First-principles data

crystal & case & theory & remark & change in energy once the other metal atoms can change sites [eV] \\
\hline
CoF2(110) & vacancy left by removing a top Co atom (originally bonded to 5 F) and 2 F, 1.25 nm² cell & HSE06-D3(BJ)//r2SCAN+rVV10 & not checked against measurements & -0.55 \\